Compound; Symmetry; Theory; Formation enthalpy [eV atom⁻¹]
NbNiRhGa; I-4m2; r2SCAN; -0.49